Calculated properties

non-crystalline Ga-Zn oxide of metal composition Ga:Zn = 5:1, O atom (bonded to 3 Ga; 2.59 Å from the defect) at an O vacancy holding one H (charge -1; as H on metal; the missing O was bonded to 2 Ga and 1 Zn; nearest metals Ga at 1.4 Å, Ga at 1.8 Å, Zn at 2.8 Å, Ga at 3.2 Å and Ga at 3.3 Å) by r2SCAN meta-GGA (remark: not checked against measurements; a learned potential made the glass; metals trap two of the electrons; without the cell's charged background, about 0.2 eV higher per unit of positive charge; with the core hole its sign may differ) → initial-state O 1s binding-energy shift (relative to its element's mean in the defect-free film) -0.42 eV, initial-state O 1s binding-energy shift (relative to the same atom without the defect) -0.11 eV
amorphous In-Ga oxide (In:Ga = 2:1), O atom (bonded to 3 In and 1 Ga; 3.00 Å from the defect) at an O vacancy holding two H (charge +2; as one H on metal and a hydroxyl; the missing O was bonded to 2 In and 1 Ga; nearest metals Ga at 1.9 Å, In at 2.2 Å, In at 2.2 Å, In at 3.4 Å and In at 3.7 Å) by r2SCAN meta-GGA (remark: not checked against measurements; a learned potential made the glass; without the cell's charged background, about 0.2 eV higher per unit of positive charge; with the core hole its sign may differ) → initial-state O 1s binding-energy shift (relative to its element's mean in the defect-free film) 0.75 eV, initial-state O 1s binding-energy shift (relative to the same atom without the defect) 0.18 eV
amorphous multicomponent oxide with In, Ga and Zn cations in a mole ratio of 5:1:6, O atom (bonded to 1 Ga and 3 Zn; 3.57 Å from the defect) at an O vacancy with one H 2.7 Å away (charge -1; as H on metal; the missing O was bonded to 1 In and 3 Zn; the metals nearest to the vacant site are Zn at 1.6 Å, Zn at 1.8 Å, In at 2.0 Å, Zn at 2.2 Å and Zn at 3.1 Å) by r2SCAN meta-GGA (remark: not checked against measurements; a learned potential made the glass; it may ionize in a larger cell; metals trap two of the electrons, and in HSE06 such forms are almost never as stable as charge +1; without the cell's charged background, about 0.2 eV higher per unit of positive charge; with the core hole its sign may differ) → initial-state O 1s binding-energy shift (relative to its element's mean in the defect-free film) 0.43 eV, initial-state O 1s binding-energy shift (relative to the same atom without the defect) -0.36 eV
amorphous multicomponent oxide with In, Ga and Zn cations in a mole ratio of 3:1:1, O atom (neighbours Ga at 1.88 Å (which has 5 O), Ga at 2.00 Å (5 O), In at 2.17 Å (6 O)), non-defective cell, melt-quench realization 5 by r2SCAN meta-GGA (remark: not checked against measurements; a learned potential made the glass) → initial-state O 1s binding-energy shift (relative to its element's mean in the defect-free film) -0.10 eV
non-crystalline In-Ga oxide of metal composition In:Ga = 1:2, O atom (bonded to 1 In and 2 Ga; 3.50 Å from the defect) at interstitial H (charge +1; as a hydroxyl; nearest metals Ga at 2.4 Å, In at 2.6 Å, In at 2.7 Å, In at 2.9 Å and Ga at 3.1 Å) by r2SCAN meta-GGA (remark: not checked against measurements; a learned potential made the glass; without the cell's charged background, about 0.2 eV higher per unit of positive charge; with the core hole its sign may differ) → initial-state O 1s binding-energy shift (relative to its element's mean in the defect-free film) 0.07 eV, initial-state O 1s binding-energy shift (relative to the same atom without the defect) 0.10 eV
am-Ga2O3, O atom (bonded to 4 Ga; 2.59 Å from the defect) at an O vacancy holding two H (charge +2; as one H on metal and a hydroxyl; the missing O was bonded to 3 Ga; nearest metals Ga at 1.7 Å, Ga at 2.1 Å, Ga at 2.9 Å, Ga at 3.3 Å and Ga at 3.4 Å) by r2SCAN meta-GGA (remark: not checked against measurements; a learned potential made the glass; without the cell's charged background, about 0.2 eV higher per unit of positive charge; with the core hole its sign may differ) → initial-state O 1s binding-energy shift (relative to its element's mean in the defect-free film) 1.64 eV, initial-state O 1s binding-energy shift (relative to the same atom without the defect) 0.34 eV
non-crystalline In-Ga oxide of metal composition In:Ga = 1:1, O atom (bonded to 3 In and 1 Ga; 3.53 Å from the defect) at interstitial H (charge +1; as a hydroxyl; nearest metals In at 2.4 Å, Ga at 2.4 Å, Ga at 2.5 Å, In at 2.6 Å and In at 3.8 Å) by r2SCAN meta-GGA (remark: not checked against measurements; a learned potential made the glass; without the cell's charged background, about 0.2 eV higher per unit of positive charge; with the core hole its sign may differ) → initial-state O 1s binding-energy shift (relative to its element's mean in the defect-free film) 0.21 eV, initial-state O 1s binding-energy shift (relative to the same atom without the defect) 0.42 eV
amorphous multicomponent oxide with In, Ga and Zn cations in a mole ratio of 2:3:1, O atom (bonded to 1 In and 2 Ga; 2.35 Å from the defect) at interstitial H (charge -1; as H on metal; nearest metals Ga at 1.6 Å, Ga at 2.3 Å, Ga at 2.5 Å, Ga at 2.7 Å and Ga at 3.0 Å) by r2SCAN meta-GGA (remark: not checked against measurements; a learned potential made the glass; usually not the lowest form at this charge; without the cell's charged background, about 0.2 eV higher per unit of positive charge; with the core hole its sign may differ) → initial-state O 1s binding-energy shift (relative to its element's mean in the defect-free film) 0.11 eV, initial-state O 1s binding-energy shift (relative to the same atom without the defect) -0.14 eV
amorphous In-Ga-Zn oxide (In:Ga:Zn = 3:2:1), O atom (bonded to 3 In; 3.24 Å from the defect) at interstitial H (charge -1; as a hydroxyl; nearest metals Ga at 2.6 Å, Ga at 2.6 Å, In at 2.6 Å, Ga at 2.6 Å and In at 2.7 Å) by r2SCAN meta-GGA (remark: not checked against measurements; a learned potential made the glass; it may ionize in a larger cell; metals trap two of the electrons, and in HSE06 such forms are almost never as stable as charge +1; without the cell's charged background, about 0.2 eV higher per unit of positive charge; with the core hole its sign may differ) → initial-state O 1s binding-energy shift (relative to its element's mean in the defect-free film) -0.54 eV, initial-state O 1s binding-energy shift (relative to the same atom without the defect) -0.17 eV
non-crystalline In-Zn oxide of metal composition In:Zn = 1:2, O atom (bonded to 1 In and 3 Zn; 2.78 Å from the defect) at interstitial H (charge -1; as H on metal; nearest metals In at 1.8 Å, Zn at 1.9 Å, Zn at 2.1 Å, In at 2.9 Å and In at 2.9 Å) by r2SCAN meta-GGA (remark: not checked against measurements; a learned potential made the glass; usually not the lowest form at this charge; without the cell's charged background, about 0.2 eV higher per unit of positive charge; with the core hole its sign may differ) → initial-state O 1s binding-energy shift (relative to its element's mean in the defect-free film) 0.09 eV, initial-state O 1s binding-energy shift (relative to the same atom without the defect) -0.18 eV
non-crystalline In-Zn oxide of metal composition In:Zn = 2:1, O atom (bonded to 3 In and 1 Zn; 3.20 Å from the defect) at an O vacancy (charge 0; the missing O was bonded to 3 In and 1 Zn; nearest metals In at 1.7 Å, In at 2.2 Å, Zn at 2.3 Å, In at 2.7 Å and Zn at 3.4 Å) by r2SCAN meta-GGA (remark: not checked against measurements; a learned potential made the glass; it may ionize in a larger cell; with the core hole its sign may differ) → initial-state O 1s binding-energy shift (relative to its element's mean in the defect-free film) -0.51 eV, initial-state O 1s binding-energy shift (relative to the same atom without the defect) 0.12 eV
amorphous multicomponent oxide with In, Ga and Zn cations in a mole ratio of 2:1:2, O atom (bonded to 2 In and 2 Zn; to 1 In and 2 Zn without the defect; 3.49 Å from the defect) at an O vacancy holding one H (charge +1; as H on metal; the missing O was bonded to 1 Ga and 3 Zn; nearest metals Zn at 2.0 Å, Zn at 2.2 Å, Ga at 2.3 Å, Zn at 2.7 Å and Zn at 3.3 Å) by r2SCAN meta-GGA (remark: not checked against measurements; a learned potential made the glass; without the cell's charged background, about 0.2 eV higher per unit of positive charge; with the core hole its sign may differ) → initial-state O 1s binding-energy shift (relative to its element's mean in the defect-free film) -0.11 eV, initial-state O 1s binding-energy shift (relative to the same atom without the defect) 0.37 eV